Mg3Rh3Bi in No. 166 | DFT (r2SCAN) | interband ε2 at 0.5 eV: 34 | interband ε2 at 0.75 eV: 31 | interband ε2 at 1 eV: 35 | interband ε2 at 1.25 eV: 34 | interband ε2 at 1.5 eV: 24 | interband ε2 at 2 eV: 20
Ta6Nb5Rh in No. 71 | DFT (r2SCAN) | average net Bader charge per Ta atom: 0.16 e | average net Bader charge per Nb atom: 0.12 e | average net Bader charge per Rh atom: -1.52 e
half-Heusler ScNiSb in No. 216 | DFT (r2SCAN) | enthalpy of formation: -0.99 eV per atom
Na3Ga(HPO4)(PO4)(OH) in No. 12 | DFT (r2SCAN) | modulus of rigidity: 32.3 GPa | Young's modulus (Y): 83.0 GPa | Poisson's ratio σ: 0.29 | mass per unit volume: 3.00 g/cc | bulk modulus: 63.4 GPa | universal anisotropic index: 0.38
Dy2RuB6 in No. 55 | DFT (r2SCAN) | DOS at the Fermi level: 0.084 per eV per atom
Sr4PI5 in No. 12 | r2SCAN+rVV10 | splitting of the top two valence bands: 0.10 eV
Sr5Ga2 in Ibam | DFT (r2SCAN) | enthalpy of formation: -0.25 eV per atom
BaPd4As2 in No. 65 | DFT (r2SCAN) | interband ε2 at 0.5 eV: 29 | interband ε2 at 0.75 eV: 23 | interband ε2 at 1 eV: 19 | interband ε2 at 1.25 eV: 15 | interband ε2 at 1.5 eV: 13 | interband ε2 at 2 eV: 12